Calculated properties

According to r²SCAN, Pt substituting for Zn in Zn2C [Pnnm] (1 in 16) has an average DOS within approximately ±0.4 eV of the Fermi level of 0.131 states/eV per atom.

According to PBEsol, Ge substituting for P (next to 3 Al and 1 In) in In2AlN2P [P3m1] (1 in 6) has an average DOS within approximately ±0.4 eV of the Fermi level of 0.126 states/eV per atom.

According to LDA, a Fe atom occupying a Cu lattice site (Fe_Cu) in a sheet of CuC2N2S2 (substituted fraction x = 1/5) (remark: not the ground state) has an average DOS within approximately ±0.4 eV of the Fermi level of 0.334 states/eV per atom, an electron spin polarization in an energy window around EF of -19.85 %, a total magnetic moment per cell of 1.693 Bohr magnetons and a highest spin magnetic moment among all atomic sites of 0.732 Bohr magnetons.

At the PBEsol+D3(BJ) level, GeSi3C3Sn [P3m1] shows an average DOS within approximately ±0.4 eV of the Fermi level of 0.138 states/eV per atom.

According to r²SCAN, InGa3Al4 [Pm] has an average DOS within approximately ±0.4 eV of the Fermi level of 0.359 states/eV per atom.

At the PBEsol level, Ga substituting for Si in Si2CGe [P-4m2] (25% Ga) shows an average DOS within approximately ±0.4 eV of the Fermi level of 0.142 states/eV per atom.

At the LAK level, a neutral Pt monovacancy (V_Pt) in platinum ditelluride [P-3m1] (27-atom simulation cell) shows an average DOS within approximately ±0.4 eV of the Fermi level of 0.396 states/eV per atom.

At the r2SCAN+D3(BJ) level, SnPbSi4C3Ge3 [Cm] shows an average DOS within approximately ±0.4 eV of the Fermi level of 0.215 states/eV per atom.

According to r²SCAN, HfZrWMo3 [R3m] has an average DOS within approximately ±0.4 eV of the Fermi level of 0.500 states/eV per atom.

At the r²SCAN level, a Fe atom occupying a Co lattice site (Fe_Co) (site 2 of 7) in Rh3Co7 [P3m1] (4.76% Fe-doped) shows an average DOS within approximately ±0.4 eV of the Fermi level of 0.950 states/eV per atom, an electron spin polarization in an energy window around EF of -42.53 %, a total magnetic moment per cell of 44.48 Bohr magnetons and a highest spin magnetic moment among all atomic sites of 2.918 Bohr magnetons.

At the r2SCAN+rVV10 level, the neutral N self-interstitial (N_i) in rock-salt zirconium nitride (32-atom simulation cell) shows an average DOS within approximately ±0.4 eV of the Fermi level of 0.316 states/eV per atom.

According to LDA, TiTaSi4 [P21/m] has an average DOS within approximately ±0.4 eV of the Fermi level of 0.416 states/eV per atom.